Calculated properties

reaction AlH2(Cp)* → AlH2* + (Cp)* on Al/Ir-terminated IrAl(110)
functional: harmonic transition-state theory on optB88-vdW//rev-vdW-DF2
remark: the same calculation in rev-vdW-DF2 missed its lab check on barriers; the barrier may be far too high, as the path may not begin at the reactant's lowest pose
log10 of the reaction probability per gas-surface collision at 300 °C: 0.0